When a rearranged form of bare C54-TiSi2(001), after adsorbing 0.6 I per nm² (1.57 nm² cell) is calculated with r2SCAN+rVV10 (remark: from a provisional projection), the average I–Ti ICOHP of added I bonded to 2 Ti is -1.90 eV and the ICOBI bond index of the I–Ti bonds, averaged over added I with Ti coordination number 2 is 0.41.